Co$_2$Mn$_4$SiGe (space group P-4m2, #115) | HLE17 | density of electronic states g(E) within roughly 0.2 eV on either side of the Fermi level: 0.841 states/eV per atom | spin polarization ratio near the Fermi energy: -59.77 % | maximum local spin moment: 3.533 μB
GaPbAg$_2$La$_4$ (space group R-3m, #166), uniaxially strained by +3.6% along [11-20] | r²SCAN | density of electronic states g(E) within roughly 0.2 eV on either side of the Fermi level: 0.936 states/eV per atom | strain energy: 4.053 meV/atom | axial stress under uniaxial loading (tensile positive): 1.350 GPa
lanthanum ferrite (space group Imma, #74), +1.6% biaxial strain parallel to (001) | vdW-DF2 | density of electronic states g(E) within roughly 0.2 eV on either side of the Fermi level: 0.540 states/eV per atom | spin polarization ratio near the Fermi energy: -49.41 % | maximum local spin moment: 3.337 μB [observed: unstrained LaFeO3 (Pnma): ordered moment 4.6 μB (for Fe)]
CoNi2Zn (space group P4/mmm) | GGA-PBEsol | density of electronic states g(E) within roughly 0.2 eV on either side of the Fermi level: 0.878 states/eV per atom | ⟨v$_F$⟩: 3.008 10⁵ m/s | spin polarization ratio near the Fermi energy: -57.38 % | shear modulus (VRH average): 91.48 GPa | E$_{VRH}$: 237.4 GPa | elastic tensor component C$_{11}$: 334.1 GPa
Al$_6$Cu$_3$Co (space group P3m1, #156), uniaxially strained by -0.5% along [1-100] | SG4 | density of electronic states g(E) within roughly 0.2 eV on either side of the Fermi level: 0.194 states/eV per atom
Au2NiSn (space group P4/nmm) | r²SCAN | density of electronic states g(E) within roughly 0.2 eV on either side of the Fermi level: 0.510 states/eV per atom
Al2Zr2TeSe (space group P4mm), -1% biaxial strain in the (110) plane | GGA-PBEsol | density of electronic states g(E) within roughly 0.2 eV on either side of the Fermi level: 0.707 states/eV per atom | strain energy: 1.188 meV/atom | mean in-plane stress (negative in compression): -0.580 GPa
InPd$_3$ (space group Pm-3m, #221), +3.6% biaxial strain parallel to (110) | HSE | density of electronic states g(E) within roughly 0.2 eV on either side of the Fermi level: 0.398 states/eV per atom | ⟨v$_F$⟩: 6.496 10⁵ m/s
NiPd$_2$RhFe$_4$ (space group P4/mmm, #123) | GGA-PBEsol | density of electronic states g(E) within roughly 0.2 eV on either side of the Fermi level: 0.836 states/eV per atom | spin polarization ratio near the Fermi energy: -34.28 % | maximum local spin moment: 2.775 μB | magnetocrystalline anisotropy energy (MAE, easy axis positive): 0.079 meV/atom | magnetocrystalline anisotropy constant K (K > 0 for an easy axis): 1.015 MJ/m³ | orbital contribution to the magnetic moment of the most magnetic element: 0.060 μB
Ba2IrCuCd4 (space group Amm2) | r²SCAN | density of electronic states g(E) within roughly 0.2 eV on either side of the Fermi level: 0.503 states/eV per atom
Mo$_2$Nb$_2$CN$_3$ (space group P3m1, #156), uniaxially strained by +2.4% along [0001] | r2SCAN+rVV10 | density of electronic states g(E) within roughly 0.2 eV on either side of the Fermi level: 0.332 states/eV per atom
GaCu$_2$AuS$_4$ (space group I-42m, #121), -2% biaxial strain parallel to (001) | r²SCAN | density of electronic states g(E) within roughly 0.2 eV on either side of the Fermi level: 0.643 states/eV per atom | strain energy: 3.081 meV/atom | mean in-plane stress (negative in compression): -1.339 GPa